Calculated properties

| Crystal | Space group | System | Method | Remark | Result |
|---|---|---|---|---|---|
| MgTa2O6 (magnesium tantalate) | P42/mnm, no. 136 | titanium substitutional on tantalum (TiTa), in the growth that favours it most | r2SCAN with HSE06 band edges | further charges may be stable | formation energy E_f of the defect with charge +1 for a Fermi level at the top of the valence band 2.54 eV; formation energy E_f of the defect with charge 0 for a Fermi level at the top of the valence band 1.73 eV; formation energy E_f of the defect with charge -1 for a Fermi level at the top of the valence band 2.34 eV; formation energy E_f of the defect with charge -2 for a Fermi level at the top of the valence band 6.32 eV |
| delafossite LuAgO2(01-12) surface | - | O-terminated, with LuAg beneath | r2SCAN meta-GGA | - | O surface-atom displacement along the outward normal, referenced to the slab center -0.14 Å |
| MgSeO4 (magnesium selenate) | Pnma, no. 62 | magnesium vacancy defect (VMg) | r2SCAN with HSE06 band edges | - | (+4/+2) thermodynamic transition level above the valence band edge 0.25 eV; (+4/+2) thermodynamic transition level below the conduction band edge 5.38 eV; (+2/+1) thermodynamic transition level above the valence band edge 0.60 eV; (+2/+1) thermodynamic transition level below the conduction band edge 5.03 eV; (-1/-2) thermodynamic transition level above the valence band edge 2.60 eV; (-1/-2) thermodynamic transition level below the conduction band edge 3.02 eV |
| monoclinic gallium(III) selenide | - | selenium vacancy defect (VSe), site 4a at 0.13 0.41 0.36 | HSE06 hybrid DFT | further charges may be stable | (+2/0) thermodynamic transition level above the valence band edge 0.27 eV; (+2/0) thermodynamic transition level below the conduction band edge 1.84 eV; (0/-2) thermodynamic transition level above the valence band edge 1.92 eV; (0/-2) thermodynamic transition level below the conduction band edge 0.19 eV |